- reaction Mo(PhMe)2* → Mo(cyclo[C(CH2)CHCHCHCHCH])(PhMe)* + H* on Mo(110) precovered with 9.1 H per nm², 1.75 nm² surface supercell: harmonic transition-state theory on rev-vdW-DF2 (remark: this method missed its lab check on clean surfaces' barriers; may be too fast, as any rise to the separated fragments isn't counted) log10 of the forward rate constant in s⁻¹ at 200 °C 11.4, log10 of the forward rate constant in s⁻¹ at 300 °C 11.7, log10 of the forward rate constant in s⁻¹ at 400 °C 11.9
- acac dissociation from adsorbed AlH2(acac) on Al-terminated NiAl(100), acac: acetylacetonate: RPBE//rev-vdW-DF2 (remark: a bond is so stretched that an adsorbate may be little more than its pieces) intrinsic activation energy of the surface step, from the adsorbed reactant 0.75 eV
- Ge4Se3S (space group P-1), N on Se's site, an ordered alloy, on the 2i site with 3 Ge neighbours at a mean 2.56 Å, in the growth that favours it most, with chemical potentials relative to the elements of -1.03 eV for N and -0.48 eV for Se: r2SCAN+rVV10 with HSE06 band edges (remark: the defect may not keep this charge in a larger cell; not checked against measurements) formation energy at the VBM for charge state +1 2.60 eV
- HfO2:Gd,Si (P21/c monoclinic), Gd on 12.5% and Si on 6.25% of cation sites, compensating vacancies on 3.12% of O sites, fully relaxed, single Hf26Gd4Si2O62 SQS: HSE06 on r2SCAN+rVV10 geometries (remark: not checked against measurements; 4f levels left out) calculated band gap (counting any defect levels) 5.3 eV
- monoclinic hafnium(IV) oxide, Ni interstitial (Ni_i), total spin moment of 1 μB in the +1 charge state and 0 μB in the 0 charge state: HISS (remark: this method missed its lab check) E(+/0) - E_VBM 5.46 eV, E_CBM - E(+/0) 1.12 eV
- alpha-cristobalite SiO2 (101) surface carrying 4.9 × 10¹⁴ single silanols/cm², band of the O-C stretch of CH3 bonded to O (the higher in wavenumber of 2 such; one mode per cell) at the reacting site after the step O-Hf(OMe)3* → O-HfH(OMe)2* + H2C=O (earlier: Hf(OMe)4 monomer binds at O-H and loses OMe as MeOH), 1.6 nm² supercell: rev-vdW-DF2 (remark: the product may have lower forms) mean bond distance of the stretching bonds 1.425 Å
- amorphous mixed oxide of indium, gallium and zinc in the atomic proportions 3:1:1, H atom (neighbours Ga at 1.55 Å (which has 4 O), Ga at 2.14 Å (4 O); nearest O at 2.52 and 2.52 Å; H at 2.26 Å) at an O vacancy holding two H (charge 0; as two H on metals; the missing O was bonded to 1 In and 2 Ga; nearest metals Ga at 2.0 Å, Ga at 2.2 Å, In at 2.7 Å, In at 3.4 Å and In at 3.6 Å): HSE06 on r2SCAN geometries (remark: such values missed their lab check, which had only other elements; a learned potential made the glass) C_Q(²H) 0.088 MHz, quadrupolar asymmetry parameter ηQ 0.12
- bare anatase-TiO2(101), band of the Ti-O stretch of O bonded to Hf and two Ti (mixed with the symmetric Hf-O stretch of O bonded to Hf and two Ti; one mode per cell) at the reacting site after the step HfCl4 → HfCl3* + Cl*, 1.2 nm² supercell: r2SCAN+rVV10 (remark: the product may have lower forms) mean bond distance of the stretching bonds 1.899 Å, interatomic force constant along the bond axis, from the Cartesian Hessian 7.0 eV/Å², contribution of the assigned motion to the band 42 %
- one Ag atom adsorbed on the Au(111) slab with an applied equibiaxial tensile strain of 3%: transition-state theory on RPBE with r2SCAN+rVV10's prefactor (remark: not checked against measurements; only a scale, as the barrier is under 3 kT) rate constant k_hop(100 °C) per path, easiest direction 1.7e+11 s⁻¹, rate constant k_hop(250 °C) per path, easiest direction 3.4e+11 s⁻¹, rate constant k_hop(400 °C) per path, easiest direction 4.9e+11 s⁻¹
- Ru2Si (ruthenium silicide) (space group Pnma, #62), freestanding 0.2-nm-thick (010)-oriented thin film, 1-atomic-layer slab, [001] transport direction, 300 K: r2SCAN (remark: not checked against measurements; magnetic here, unlike the bulk, perhaps spuriously) ballistic conductance per unit width at E − EF = -0.2 eV 1.37 G₀/nm, ballistic conductance per unit width at E − EF = -0.1 eV 1.14 G₀/nm, ballistic conductance per unit width at E − EF = +0.1 eV 1.46 G₀/nm, ballistic conductance per unit width at E − EF = +0.2 eV 2.08 G₀/nm
- reaction Ir(EtCp)(cod)* → Ir(cyclo[CCH2CH2CHCHCH2CH2CH])(EtCp)* + H* on Ir(211) precovered with 7.7 NH per nm², 1.82 nm² cell, cod: 1,5-cyclooctadiene: optB88-vdW//rev-vdW-DF2 (remark: the same calculation in rev-vdW-DF2 missed its lab check on clean surfaces' barriers; the clean surface was searched harder than the layer; it binds differently on the clean surface) change in apparent activation energy relative to the clean surface, both measured from the gas phase 3.56 eV
- cobalt disilicide (space group Fm-3m, #225), Cl randomly substituted for Co, c = 12.1/100 per lattice site, or 36% relative to Co sites only, static ions, directional average: r2SCAN + Kubo-Greenwood on PBEsol geometries (remark: the true value may be far higher, owing to localization; the lattice partly rebuilt itself on relaxing; a cell changed shape, which a film might not allow; not fully relaxed) ρ0 511 μΩ·cm, residual electrical resistivity normalized by defect concentration 42 μΩ cm per % of sites
- OH/H-terminated AlN(10-10) (one OH on each top-layer Al, one H on each top-layer N), surface O atom (bonded to Al, and to Si of the adsorbate; level with the adsorbate-free surface's top heavy atom) beside the adsorbed product of the step O-H* + SiH3(NiPr2) → O-SiH3* + HNiPr2, at a coverage of 1.08/nm²: r2SCAN ΔSCF on r2SCAN+rVV10 geometries (remark: its lab check passed, but had no case like this; the surface is metastable, as it has a lower form; the product may have lower forms) binding energy Eb of the oxygen 1s level with respect to the vacuum level of the surface without adsorbates (calibrated to one measured line) 536.08 eV
- rock-salt magnesium monoxide, F on the O site complexed with Ti on the Mg site (F_O–Ti_Mg), charge +1, spin 1, about C4v symmetry, nucleus: F with 5 Mg at 2.10 to 2.22 Å and 1 Ti at 2.24 Å, part of the defect, 2.24 Å from the atom with the most spin: PBEsol on HSE06 geometries Voronoi atomic spin population ρ 0.063 electrons
- a shorted capacitor of polar (Pca21) Hf0.5Zr0.5O2 (001) between Mo(110) electrodes, 8 cation planes thick, ordered alloy, bcc Mo strained to fit the film, abrupt single-domain model, polarization counted from cubic fluorite, with Ru in place of the metal of the electrode's first plane at its top interface: PBEsol with a finer k-mesh on r2SCAN+rVV10 geometries (remark: not checked against measurements; an electrode reconstructed) energy difference between polarization states (up minus down) -0.73 J/m^2
- zinc-blende cadmium(II) telluride (space group F-43m, #216), P interstitial (P_i): HSE06 (remark: a lower state may be missing; a charge may not be stable; a further charge may be stable; this method missed its lab check) highest stable charge state 3 e
- rhodium monosilicide (space group P213, #198), B20 structure, shear on the (001) plane in the [110] direction, all other stress components relaxed to zero: RPBE shear stress (true) at 1.4% applied shear strain 1.27 GPa, shear stress (true) at 3.5% applied shear strain 3.16 GPa, shear stress (true) at 7% applied shear strain 6.16 GPa, shear stress (true) at 10.5% applied shear strain 8.85 GPa, shear stress (true) at 14% applied shear strain 11.1 GPa, shear stress (true) at 17.5% applied shear strain 12.8 GPa
- SiC (polytype 4H, P63mc) with 7.6×10²⁰ cm⁻³ of Be impurities at 1.56% occupancy of the C sublattice, neutral dopant in a periodic supercell, quasi-cubic site with 4 Si neighbors, undoped r2SCAN lattice parameters, 3m site symmetry, without SOC: r2SCAN (remark: not checked against measurements; another form is close in energy, and other methods may prefer it) calculated energy gap between the highest occupied and lowest unoccupied bands of the doped cell on the k-point mesh 0.319 eV
- InAlP2 (space group P-4m2), Pt on Al's site: HSE06 emission bandwidth at 300 K for electron capture by a center of charge 0 0.26 eV
- diffusion of the pair of substitutional Cl and a vacancy on Si sites along the coincidence interface of Si-terminated NiSi2(111) with Ti-terminated TiN(111), 7:12 surface unit cells, twist angle 10.9°, in-plane strain in TiN of -2.8% and -2.8%: RPBE (remark: the same calculation in r2SCAN missed its lab check; an idealized interface) ΔE_seg (reference: same defect in bulk NiSi2, negative = segregation favored) -1.03 eV
- amorphous Al2O3 with 7.2 OH groups/nm², N atom (bonded to 2 C and Mo) of intact adsorbed Mo(NtBu)2(NMe2)2, at a coverage of 0.45/nm²: r2SCAN+rVV10 (remark: one small patch, and a learned potential made the glass; the surface is metastable, as it has a lower form; at best metastable, as a reacted form is lower; a bond of the surface opens) smallest bonded N–C distance 1.45 Å, N-C bond length (max) 1.46 Å, nitrogen–molybdenum bond length 1.94 Å, height relative to the topmost heavy atom of the surface before adsorption 0.3 Å
- amorphous InGaZnO4 with 6.9 OH/nm², reaction O-Hf(NMe2)3* + H2O → O-Hf(NMe2)2(OH)* + HNMe2 (co-reactant's ligand exchange; following O-H* + Hf(NMe2)4 → O-Hf(NMe2)3* + HNMe2; the grafted Hf is bonded to one O and one OH of the surface), surface cell area 1.16 nm²: HSE06-D3(BJ)//r2SCAN+rVV10 (remark: r2SCAN+rVV10 missed its lab check on barriers; a barrierless path may exist; a higher saddle may lie on the way; one patch of a glass that a learned potential made; other bonds change too; the saddle covers only a later part of the step) ΔE‡ (largest minimum-to-saddle-point energy rise) 0.16 eV
- one S atom on free-standing monolayer h-BN with a four-atom hole (one B and its three neighbours): rev-vdW-DF2 on r2SCAN+rVV10 geometries (remark: r2SCAN+rVV10 missed the one such barrier measured; bonds of the sheet break open; only between two bound sites, not for getting free; leaving the opening costs more; partly strain, at r2SCAN+rVV10's lattice constant) Ea for sheet penetration from the landing site 0.53 eV
- scission by HF(aq) with H3PO4(aq) of the Si–N bond in the Si(OH)F2-NHSiH3 cluster model of SiN_x, with 3 extra water molecules treated explicitly, 1 mol L⁻¹ preassembled etchant, via an associative pathway: LC-ωPBE-D3(BJ)/SMD//B3LYP-D4 (remark: this method missed its lab check; no saddle was found, so a constrained structure stands in for it) TS3 free energy vs. free reactants (Si-N bond rupture, 25 °C) -0.2 kJ mol⁻¹